DFT results

We ran harmonic transition-state theory on r2SCAN+rVV10//rev-vdW-DF2 on the elementary step COOH* → CO* + OH* over the Si termination of C49-TiSi2(021) indexed with a < c < b (remark: the same calculation in rev-vdW-DF2 missed its lab check on barriers) and found that its log₁₀ of the forward rate constant kf (s⁻¹) at 200 °C is 4.4, its log₁₀ of the forward rate constant kf (s⁻¹) at 300 °C is 6.1, its log₁₀ of the forward rate constant kf (s⁻¹) at 400 °C is 7.3 and its log10 of the reverse reaction rate per site in s⁻¹ at unit coverages and 300 °C is -1.8.
When the reaction CCHC(O)CHCC* → CCCHCO* + CHC* on Mo(110) is calculated with harmonic transition-state theory on RPBE//rev-vdW-DF2, the log₁₀ of the forward rate constant kf (s⁻¹) at 200 °C is 2.2, the log₁₀ of the forward rate constant kf (s⁻¹) at 300 °C is 4.1, the log₁₀ of the forward rate constant kf (s⁻¹) at 400 °C is 5.5 and the log10 of the reverse reaction rate per site in s⁻¹ at unit coverages and 300 °C is -1.5.
When the reaction Ru(dmpd)2* + O* → Ru(CH3C(CH2)CHC(CH2)CH2)(dmpd)* + OH* on Ru(10-15) (dmpd: 2,4-dimethylpentadienyl) is calculated with harmonic transition-state theory on optB88-vdW//rev-vdW-DF2 (remark: the same calculation in rev-vdW-DF2 missed its lab check on barriers; a much lower path may exist), the common logarithm of the rate constant of the forward reaction in s⁻¹ per site, at 200 °C and unit coverages is -8.9, the common logarithm of the rate constant of the forward reaction in s⁻¹ per site, at 300 °C and unit coverages is -5.1, the common logarithm of the rate constant of the forward reaction in s⁻¹ per site, at 400 °C and unit coverages is -2.4 and the log10 of the reverse reaction rate per site in s⁻¹ at unit coverages and 300 °C is -15.0.
When the reaction ScCp2* + AlH(CH3)2Cl* → Sc(CH3)Cp2* + AlH(CH3)Cl* on Al/Sc-terminated Al3Sc(111) is calculated with harmonic transition-state theory on RPBE//rev-vdW-DF2 (remark: only an estimate, as no saddle converged), the common logarithm of the rate constant of the forward reaction in s⁻¹ per site, at 200 °C and unit coverages is 1.4, the common logarithm of the rate constant of the forward reaction in s⁻¹ per site, at 300 °C and unit coverages is 3.2, the common logarithm of the rate constant of the forward reaction in s⁻¹ per site, at 400 °C and unit coverages is 4.5 and the log10 of the reverse reaction rate per site in s⁻¹ at unit coverages and 300 °C is 8.1.